Calculated properties

According to TASK on r2SCAN+rVV10 geometries, γ-InSe (R3m) with As on 3.12% of the Se sites (5.3×10²⁰ cm⁻³) (bulk layered crystal, periodic array of neutral dopants, site beside 3 In (in its layer's lower half, along z), at the undoped r2SCAN+rVV10 lattice, site symmetry 3m, no spin-orbit coupling) (remark: the same calculation in HSE06 missed its lab check; another form is close in energy, and other methods may prefer it; the mass is rough, as the band is strongly mixed) has an optical effective mass of the valence-band holes of 0.594 m_0 and an intraband plasma frequency of 1.11 eV.
According to r2SCAN, the F-43m AlP host with cadmium incorporated at 3.12% of the aluminum lattice positions (7.6×10²⁰ cm⁻³) (neutral dopants on a regular lattice, r2SCAN cell of the dopant-free crystal, SOC off) (remark: the same calculation in HSE06 missed its lab check; the mass is rough, as the band is strongly mixed) has an optical effective mass of the valence-band holes of 0.683 m_0 and an intraband plasma frequency of 1.24 eV.
According to LAK on r2SCAN geometries, AlP (F-43m) with 6.25% of the Al atoms replaced by Cd (1.5×10²¹ cm⁻³) (neutral dopants on a regular lattice, r2SCAN cell of the dopant-free crystal, SOC off) (remark: the same calculation in HSE06 missed its lab check; the mass is rough, as the band is strongly mixed) has an optical effective mass of the valence-band holes of 0.747 m_0 and an intraband plasma frequency of 1.68 eV.
According to LAK on r2SCAN geometries, Si3Ge (P-4m2) doped with indium to 1.9×10²⁰ cm⁻³ (0.521% of the silicon sites) (ordered (non-random) alloy, ordered array of neutral dopants, site adjacent to 2 Si and 2 Ge atoms, undoped-host r2SCAN cell, site point group C2v, SOC off) (remark: the same calculation in HSE06 missed its lab check; another form is close in energy, and other methods may prefer it; the mass is rough, as the band is strongly mixed) has an optical effective mass of the valence-band holes of 0.374 m_0 and an intraband plasma frequency of 0.833 eV.